PtRh in P4/nmm by PBEsol+DMFT -> largest lasting moment of a d shell in the paramagnet 0.177 μB, largest instantaneous moment of a d shell 1.305 μB, mass enhancement of the quasiparticles 1.161
HfTa5W6 in C2/m, neutral N in an interstitial position, 24-atom cell, from the pure elements by MACE-MPA-0 (machine-learned potential) -> defect formation energy -1.8 eV
Cd2Hg4Se3Te9Zn6 in Fmm2 by N12 (remark: doubtful: it includes the strain energy of another functional's geometry) -> energy of mixing from CdHg2Zn3Se6 and CdHg2Zn3Te6 in the Pmm2 structure 3.768 meV/atom
CuSb3Sn2 in Cc, substitutional Ga on the Sn site (site 2 of 2), 1 in 12 by vdW-DF-cx -> density of states within about 0.4 eV of the Fermi level 0.197 states/eV per atom
Fe3Ni2Pt4 (100) surface in C2/m, 3.9 Å film by r²SCAN -> net moment 1.6 μB/atom
Zn2GeO4 in R-3, Bi substituting for Ge, 1 in 6 by r²SCAN -> lattice constant a 14.24 Å, lattice constant c 9.619 Å, mean distance from the doped site to its 4 nearest neighbours 2.092 Å, change in volume per atom 1.854 %
In3Ga2P4Sb in Cm, (010) surface, 4.1 Å film by r²SCAN+D3(BJ)-ATM -> electron affinity 3.5 eV
CdMg3Te4 in Pm-3m by PET-OMat-S (machine-learned potential) -> shear modulus (Hill average) 28.36 GPa, Young's modulus (Hill average) 70.18 GPa, highest zone-centre vibration of the computed cell 149.0 cm⁻¹, energy of mixing from CdTe and MgTe in the Fm-3m structure 10.58 meV/atom, Poisson's ratio (Hill average) 0.237, longitudinal speed of sound in a polycrystal 3.948 km/s
CoCuNi2Pt in C2 by PBEsol -> energy of formation 0.0 eV/atom
AlPd2Pt in I4/mcm, substitutional Ag on the Pt site, 1 in 8 by AM05 -> density of states within about 0.4 eV of the Fermi level 0.554 states/eV per atom
1T-vanadium dibromide, freestanding sheet, 1 layer by MS0 (remark: not the ground state) -> largest spin moment on one atom 2.682 μB
C3Mo2W4 in Cm, neutral Mo-on-W antisite defect (site 3 of 3), 27-atom cell by PBEsol -> density of states within about 0.4 eV of the Fermi level 0.577 states/eV per atom